At the PET-OMat-S (machine-learned potential) level, MgCd3S2TeSe (Pm) (remark: without LO-TO splitting) shows a highest zone-center phonon of 303 cm-1.
At the HSE06 level, orthorhombic Ru₄Ir₂MoW (Amm2) shows a density of states within about 0.2 eV of the Fermi level of 0.349 states/eV per atom.
According to LDA, Hf3C2 (P4/mbm) (remark: doubtful) has a density of states within about 0.2 eV of the Fermi level of 0.620 states/eV per atom.
According to PBEsol+DMFT, monoclinic CuCa₂F₈ (C2/m) has a largest lasting moment of a d shell in the paramagnet of 0.841 μB, a largest instantaneous moment of a d shell of 1.272 μB and a mass enhancement of the quasiparticles of 3.229.